Computed values

| crystal | space group | system | method | remark | enthalpy of formation [eV per atom] |
|---|---|---|---|---|---|
| Na2OsSe4 | P-62m | - | r2SCAN meta-GGA | doubtful: it includes the strain energy of another functional's geometry | -0.43 |
| CSi3O8 | P3m1, No. 156 | - | RPBE | doubtful: it includes the strain energy of another functional's geometry | -1.95 |
| Cr2OSe | P-4m2, No. 115 | - | DFT-LDA | not the ground state | -0.53 |
| MoTaC2 | R-3m, No. 166 | - | SevenNet-l3i5 (machine-learned potential) | - | -0.26 |
| Zr3Nb2Cr3N8 | Pm | - | r2SCAN meta-GGA | doubtful: it includes the strain energy of another functional's geometry | -1.26 |
| rhombohedral AlBiO3 | R3c, No. 161 | - | DFT (PBE) | - | -2.05 |
| InFeF6 | P42nm | - | PBE+U | - | -2.72 |
| Zr3TiS8 | - | sheet | DFT (PBE) | - | -1.49 |
| Ga4Ge3 | C2/m | - | PW91 | doubtful: it includes the strain energy of another functional's geometry | 0.13 |
| Nb4Ta2O15 | Cm, No. 8 | - | DFT (PBEsol) | - | -2.78 |
| RuBNP | P-6m2, No. 187 | - | DFT-LDA | doubtful: it relaxed to a cell whose proportions differ from the given one's by over 8% | 0.27 |
| Ru3Mn | R-3m, No. 166 | - | r2SCAN meta-GGA | not the ground state; doubtful: it includes the strain energy of another functional's geometry | 0.30 |
| Ni6FeMn | Cmmm, No. 65 | - | MACE-MPA-0 (machine-learned potential) | - | -0.11 |
| Ga5PAs4 | I-4 | - | DFT (PBE) | doubtful: it includes the strain energy of another functional's geometry | -0.33 |
| AlIn3Sc4N8 | Pm, No. 6 | - | MACE-MPA-0 (machine-learned potential) | - | -0.97 |
| AlSc4N5 | R-3m, No. 166 | - | optB88-vdW | doubtful: it includes the strain energy of another functional's geometry | -2.23 |